r2SCAN run on CaAuInAl in C2/m finished: elastic modulus c44 = 61.1 GPa, elastic modulus c55 = 46.4 GPa, elastic modulus c66 = 34.3 GPa, elastic modulus c15 = -4.5 GPa, elastic modulus c25 = 3.6 GPa, elastic modulus c35 = 0.7 GPa
r2SCAN run on GaRhCoHf in F4̄3m, #216 finished: elastic modulus c11 = 258 GPa, elastic modulus c12 = 149 GPa, elastic modulus c44 = 93.4 GPa
r2SCAN run on RhMg₃La in P2₁/m, #11 finished: elastic modulus c11 = 101 GPa, elastic modulus c12 = 27.2 GPa, elastic modulus c13 = 33.1 GPa, elastic modulus c22 = 73.1 GPa, elastic modulus c23 = 30.2 GPa, elastic modulus c33 = 87.3 GPa
r2SCAN+rVV10 run on SrSeS₂ in C2/c, #15 (remark: elastically unstable) finished: elastic modulus c11 = 82.5 GPa, elastic modulus c12 = 34.1 GPa, elastic modulus c13 = 25.3 GPa, elastic modulus c22 = 41.4 GPa, elastic modulus c23 = 15.5 GPa, elastic modulus c33 = 38.4 GPa
r2SCAN run on CaMgZn in P-62m finished: elastic modulus c11 = 59.9 GPa, elastic modulus c12 = 21.4 GPa, elastic modulus c13 = 34.2 GPa, elastic modulus c33 = 44.1 GPa, elastic modulus c44 = 31.3 GPa
r2SCAN run on SnPd₂La₂ in Immm, #71 finished: elastic modulus c11 = 131 GPa, elastic modulus c12 = 68.5 GPa, elastic modulus c13 = 62.5 GPa, elastic modulus c22 = 111 GPa, elastic modulus c23 = 57.4 GPa, elastic modulus c33 = 118 GPa
r2SCAN+rVV10 run on C14H32N6 in P-1 finished: elastic modulus c44 = 10.4 GPa, elastic modulus c55 = 11.0 GPa, elastic modulus c66 = 7.6 GPa, elastic modulus c14 = 0.7 GPa, elastic modulus c15 = 1.9 GPa, elastic modulus c16 = 3.3 GPa
r2SCAN run on Sn₂Hf₃S₈ in C2/m, #12 finished: elastic modulus c44 = 29.4 GPa, elastic modulus c55 = 21.2 GPa, elastic modulus c66 = 10.1 GPa, elastic modulus c15 = -3.7 GPa, elastic modulus c25 = -4.9 GPa, elastic modulus c35 = -13.5 GPa
r2SCAN run on TlScMo2O8 in P-3m1 finished: elastic modulus c11 = 93.3 GPa, elastic modulus c12 = 45.0 GPa, elastic modulus c13 = 19.2 GPa, elastic modulus c33 = 38.6 GPa, elastic modulus c44 = 14.9 GPa, elastic modulus c14 = 2.8 GPa
r2SCAN+rVV10 run on Al₂ZnTeSe₃ in P1, #1 finished: elastic modulus c24 = -5.3 GPa, elastic modulus c25 = -0.2 GPa, elastic modulus c26 = 2.5 GPa, elastic modulus c34 = -4.7 GPa, elastic modulus c35 = -3.9 GPa, elastic modulus c36 = 0.1 GPa
r2SCAN run on V4InAlN2 in P-6m2 finished: elastic modulus c11 = 314 GPa, elastic modulus c12 = 63.3 GPa, elastic modulus c13 = 98.3 GPa, elastic modulus c33 = 299 GPa, elastic modulus c44 = 110 GPa
r2SCAN run on Ti₂ZrSb in Cmcm, #63 finished: elastic modulus c11 = 144 GPa, elastic modulus c12 = 73.4 GPa, elastic modulus c13 = 130 GPa, elastic modulus c22 = 208 GPa, elastic modulus c23 = 73.4 GPa, elastic modulus c33 = 145 GPa
r2SCAN+U run on Ba2SrCr2O8 in P1 finished: elastic modulus c11 = 115 GPa, elastic modulus c12 = 57.9 GPa, elastic modulus c13 = 54.5 GPa, elastic modulus c22 = 111 GPa, elastic modulus c23 = 55.5 GPa, elastic modulus c33 = 163 GPa
r2SCAN run on Pt₃Ta₂S₈ in Pbam, #55 finished: elastic modulus c11 = 40.8 GPa, elastic modulus c12 = 15.7 GPa, elastic modulus c13 = 10.7 GPa, elastic modulus c22 = 56.1 GPa, elastic modulus c23 = 13.6 GPa, elastic modulus c33 = 172 GPa
r2SCAN run on monoclinic WCaSr₂O₆ finished: elastic modulus c11 = 207 GPa, elastic modulus c12 = 103 GPa, elastic modulus c13 = 81.5 GPa, elastic modulus c22 = 198 GPa, elastic modulus c23 = 72.4 GPa, elastic modulus c33 = 230 GPa
r2SCAN+rVV10 run on AlTeS3 in P21/c finished: elastic modulus c11 = 35.0 GPa, elastic modulus c12 = 11.4 GPa, elastic modulus c13 = 16.5 GPa, elastic modulus c22 = 48.7 GPa, elastic modulus c23 = 4.1 GPa, elastic modulus c33 = 55.1 GPa